First-principles data

RPBE run on a Si dangling bond (backed by two O and one Si) near the interface of SiO2 on Si(001) (model 2), 0.9 Å into the amorphous SiO2 from interface 1, total charge 0, reaction: Si-F → bare Si + F in a nearby bond (remark: one path at one site in one model; the end is hardly a minimum; not checked against measurements) finished: reaction energy, ΔE = 3.11 eV
RPBE run on near-interface Si dangling bond (two C and one O back-bonds) at SiO2/3C-SiC(001), 0.8 Å into the 3C-SiC from interface 1, total charge 0, reaction: Si• + H2O → Si-OH + H (remark: one path at one site in one model; the bonds that change differ from those named; the products have a lower arrangement; not checked against measurements) finished: reaction energy, ΔE = 2.17 eV